First-principles data

SrCuBi2 (P4/nmm) / r²SCAN+rVV10 / Vzz(Sr): -0.22 ×10²¹ V/m² / ηQ(Sr): 0.00 / abs(CQ) for Sr: 1.65 MHz / highest-frequency Sr NQR line: 0.275 MHz
tetragonal calcium molybdate (#141) / r2SCAN meta-GGA / Vzz(Ca): 2.80 ×10²¹ V/m² / ηQ(Ca): 0.00 / abs(CQ) for Ca: 2.76 MHz / highest-frequency Ca NQR line: 0.592 MHz / Vzz(Mo): -5.40 ×10²¹ V/m² / ηQ(Mo): 0.00
triclinic Rb2IClF6 (#1) / r2SCAN meta-GGA / Vzz(I): -26.9 ×10²¹ V/m² / ηQ(I): 0.19 / abs(CQ) for I: 447 MHz / highest-frequency I NQR line: 133 MHz / Vzz(Cl): 4.54 ×10²¹ V/m² / ηQ(Cl): 0.19
tetragonal CaRhBN (#129) / r2SCAN meta-GGA / Vzz(B): -2.30 ×10²¹ V/m² / ηQ(B): 0.00 / abs(CQ) for B: 2.26 MHz / highest-frequency B NQR line: 1.13 MHz / Vzz(N): -2.44 ×10²¹ V/m² / ηQ(N): 0.00
monoclinic Mg2Cu2Ge (magnesium copper germanide) (#15) / r2SCAN meta-GGA / Vzz(Mg): -1.10 ×10²¹ V/m² / ηQ(Mg): 0.93 / abs(CQ) for Mg: 5.27 MHz / highest-frequency Mg NQR line: 1.41 MHz / Vzz(Cu): 3.39 ×10²¹ V/m² / ηQ(Cu): 0.38
hexagonal Hf-Ni compound HfNi3 (#194) / r2SCAN meta-GGA / Vzz(Hf): -6.41 ×10²¹ V/m² / ηQ(Hf): 0.00 / abs(CQ) for Hf: 522 MHz / highest-frequency Hf NQR line: 112 MHz / Vzz(Ni): 3.21 ×10²¹ V/m² / ηQ(Ni): 0.97
monoclinic YbAm2NbO6 (ytterbium americium niobium oxide) (#14) / r2SCAN meta-GGA / Vzz(Nb): -2.70 ×10²¹ V/m² / ηQ(Nb): 0.35 / abs(CQ) for Nb: 20.9 MHz / highest-frequency Nb NQR line: 3.45 MHz
Y6Mg23As (Fm-3m) / r2SCAN meta-GGA / Vzz(Y): -0.08 ×10²¹ V/m² / ηQ(Y): 0.00 / Vzz(As): 0.00 ×10²¹ V/m²
orthorhombic Rb-Cd-Sn compound Rb3CdSn4 (#59) / r2SCAN meta-GGA / Vzz(Cd): -14.0 ×10²¹ V/m² / ηQ(Cd): 0.58
RhB (Pnma) / r2SCAN meta-GGA / Vzz(Rh): 2.48 ×10²¹ V/m² / ηQ(Rh): 0.78 / Vzz(B): -0.26 ×10²¹ V/m² / ηQ(B): 0.27 / abs(CQ) for B: 0.251 MHz / highest-frequency B NQR line: 0.127 MHz
rhombohedral SrYTe2 (strontium yttrium telluride) (#166) / r²SCAN+rVV10 / Vzz(Te): -0.19 ×10²¹ V/m² / ηQ(Te): 0.00
monoclinic Rb2CaBe2Se4 (rubidium calcium beryllium selenide) (#12) / r²SCAN+rVV10 / Vzz(Rb): -3.24 ×10²¹ V/m² / ηQ(Rb): 0.19 / abs(CQ) for Rb: 10.4 MHz / highest-frequency Rb NQR line: 5.25 MHz / Vzz(Ca): 3.57 ×10²¹ V/m² / ηQ(Ca): 0.18
Ag2Mo2O7 (C2/m) / r2SCAN meta-GGA / Vzz(Ag): -4.14 ×10²¹ V/m² / ηQ(Ag): 0.24 / Vzz(Mo): 6.57 ×10²¹ V/m² / ηQ(Mo): 0.38 / abs(CQ) for Mo: 3.49 MHz / highest-frequency Mo NQR line: 1.02 MHz
monoclinic MoAs4 (molybdenum arsenide) (#15) / r2SCAN meta-GGA / Vzz(Mo): 8.34 ×10²¹ V/m² / ηQ(Mo): 0.35 / abs(CQ) for Mo: 4.44 MHz / highest-frequency Mo NQR line: 1.30 MHz
hexagonal Cr-Co-Ir compound CrCoIr6 (#187) / r2SCAN meta-GGA / Vzz(Cr): -0.43 ×10²¹ V/m² / ηQ(Cr): 0.00 / abs(CQ) for Cr: 1.57 MHz / highest-frequency Cr NQR line: 0.783 MHz / Vzz(Co): -0.19 ×10²¹ V/m² / ηQ(Co): 0.00
monoclinic Sr2Sn2As2P (#12) / r²SCAN+rVV10 / Vzz(Sr): 3.81 ×10²¹ V/m² / ηQ(Sr): 0.35 / abs(CQ) for Sr: 28.1 MHz / highest-frequency Sr NQR line: 4.64 MHz / Vzz(Sn): -5.65 ×10²¹ V/m² / ηQ(Sn): 0.12